First-principles data

TASK run on laurionite-type BaHOCl finished: calculated minimum direct band gap = 7.137 eV
BEEF-vdW run on PdCaSi (space group P2₁/c), substitutional indium impurity at the palladium site, 1 in 8 (remark: doubtful: it includes the strain energy of another functional's geometry) finished: ΔE_sub = 1.6 eV
DD-RSH-CAM run on Ba4BiI5 (space group Immm), neutral Ba vacancy (6-fold site), 30-atom cell finished: calculated HOMO-LUMO energy gap ΔEHL = 1.292 eV, total magnetic moment per cell = 2 μB, highest spin moment of any atom = 0.598 μB
r2SCANh run on GaBiO₃ (space group P2₁/c), neutral oxygen-site vacancy (next to 2 Ga), 40-atom cell finished: calculated widest gap in the density of states around EF = 2.923 eV, calculated HOMO-LUMO energy gap ΔEHL = 2.923 eV
r²SCAN run on NiAs-type ScTe (space group P6₃/mmc), substitutional indium impurity at the scandium site, 1 in 18 finished: unit-cell parameter a = 4.226 Å, c-axis lattice parameter = 6.797 Å, average distance from the impurity site to the 6 nearest atoms = 3.112 Å, relative change in mean atomic volume = 1.892 %
HSE06 run on CdSe (space group Fm-3m), substitutional gold impurity at the cadmium site, 1 in 16 (remark: doubtful: it includes the strain energy of another functional's geometry) finished: ΔE_sub = 1.8 eV
r2SCAN+rVV10 run on GePtO₄ (space group Cmmm) finished: mean atomic volume = 10 Å^3/atom
r²SCAN run on Al₅Ni₂TaTi₂ (space group P4/mbm), neutral aluminum-site vacancy (next to 4 Al, 4 Ni and 4 Ti), 40-atom cell, from the pure elements finished: defect formation enthalpy ΔHf = 1.6 eV